* CsRb2Hg2Br7 (I4/mmm): r²SCAN+rVV10 E(VB) − E(VB−1) 0.00 eV
* Ca(HF2)F (Cmce): r²SCAN E(VB) − E(VB−1) 0.00 eV
* K2NaTaTe4 (I-42m): r²SCAN+rVV10 E(VB) − E(VB−1) 0.00 eV
* Sr2TaN3 (Cmcm): r²SCAN E(VB) − E(VB−1) 0.37 eV
* C13H15BrO3 (P21): r²SCAN+rVV10 E(VB) − E(VB−1) 0.00 eV
* ZnO (I4/m): r²SCAN E(VB) − E(VB−1) 0.16 eV
* K2InGaF6 (R-3): r²SCAN E(VB) − E(VB−1) 2.89 eV
* C8H16Cl2S2Se (C2/c): r²SCAN+rVV10 E(VB) − E(VB−1) 0.08 eV
* In3Al13S21 (Cm): r²SCAN E(VB) − E(VB−1) 0.04 eV
* K2MoO2S2 (C2/c): r²SCAN+rVV10 E(VB) − E(VB−1) 0.47 eV
* C14H17NO3 (Cc): r²SCAN+rVV10 E(VB) − E(VB−1) 0.00 eV
* K4SmHo3Se8 (R-3m): r²SCAN+rVV10 E(VB) − E(VB−1) 0.00 eV
* InGaF4 (C2/c): r²SCAN E(VB) − E(VB−1) 2.07 eV
* KScGeSe3 (P21/m): r²SCAN+rVV10 E(VB) − E(VB−1) 0.57 eV
* C5H8N2O4S (P2_1/c): r²SCAN+rVV10 E(VB) − E(VB−1) 0.00 eV
* Tl2MgSn2S6 (C2/m): r²SCAN+rVV10 E(VB) − E(VB−1) 0.72 eV
* Tl5PS4Cl2 (Amm2): r²SCAN+rVV10 E(VB) − E(VB−1) 0.33 eV
* C8H7ClO2S (P2_1/c): r²SCAN+rVV10 E(VB) − E(VB−1) 0.00 eV
* Bi2O3 (P2_1/c): r²SCAN E(VB) − E(VB−1) 0.07 eV
* LiB6O9F (Pna2_1): r²SCAN E(VB) − E(VB−1) 0.00 eV
* Na2SrZn2S4 (C2/m): r²SCAN E(VB) − E(VB−1) 0.13 eV
* C14H10BrNO2 (P-1): r²SCAN+rVV10 E(VB) − E(VB−1) 0.03 eV
* CsRb3Au4 (R-3m): r²SCAN E(VB) − E(VB−1) 1.67 eV
* LaCuO3 (Ama2): r²SCAN E(VB) − E(VB−1) 0.00 eV